Computed values

RbAgIn2Br8 in P-1
functional: PBE+D3(BJ)
remark: doubtful: it includes the strain energy of another functional's geometry
energy of mixing from RbInBr4 and AgInBr4 in the P21/c structure: 4.693 meV/atom